SnSb7 (R3m); GGA-PBE; crystal density: 6.374 g/cm³; mean nearest-neighbor separation: 2.935 Å; lattice parameter a: 8.668 Å; cell parameter along the c axis: 11.66 Å; mean distance between the tin site and the 6 closest atoms: 3.175 Å
Ba2AsVO6 (Amm2); GGA-PBEsol; crystal density: 5.073 g/cm³; mean nearest-neighbor separation: 1.949 Å; lattice parameter a: 6.476 Å; unit-cell edge length b: 3.658 Å; cell parameter along the c axis: 13.72 Å; mean distance between the arsenic site and the 4 closest atoms: 1.845 Å
NiRhAl3 (P3m1); GGA-PBEsol; crystal density: 5.585 g/cm³; mean nearest-neighbor separation: 2.473 Å; lattice parameter a: 4.073 Å; cell parameter along the c axis: 5.019 Å; mean distance between the rhodium site and the 11 closest atoms: 2.596 Å
Ti4C3N (Pm-3m), (001) biaxial strain, ε = -1.6%; GGA-PBEsol; crystal density: 5.279 g/cm³; mean nearest-neighbor separation: 2.101 Å; shortest N–neighbor distance in the first coordination shell: 2.101 Å; longest N bond length in the first coordination shell: 2.151 Å; out-of-plane strain ε_⊥ for the (001) orientation: 0.730 %
magnesium oxide (F-43m); GGA-PBE; crystal density: 2.725 g/cm³; mean nearest-neighbor separation: 1.998 Å; lattice parameter a: 4.614 Å; mean distance between the oxygen site and the 4 closest atoms: 1.998 Å [observed: MgO (magnesia, Fm-3m): density = 3.58 g/cm³]
ReSSe (P-6m2); PBE+D3(BJ); crystal density: 9.174 g/cm³; mean nearest-neighbor separation: 2.466 Å; lattice parameter a: 3.175 Å; mean distance between the rhenium site and the 6 closest atoms: 2.466 Å
Ba2ZrTiO6 (Fm-3m), (110) biaxial strain, ε = -1.6%; GGA-PBEsol; crystal density: 6.399 g/cm³; mean nearest-neighbor separation: 2.146 Å; shortest O–neighbor distance in the first coordination shell: 1.942 Å; longest O bond length in the first coordination shell: 2.089 Å; out-of-plane strain ε_⊥ for the (110) orientation: 1.084 %
sodium bromide (P63/mmc), P-62m before relaxation; GGA-PBE; crystal density: 3.025 g/cm³; mean nearest-neighbor separation: 3.053 Å; lattice parameter a: 4.157 Å; cell parameter along the c axis: 7.549 Å; minimum pair distance r_min around Na sites: 3.053 Å [observed: NaBr (Fm-3m): density = 3.2 g/cm³ (single crystal, 293 K)]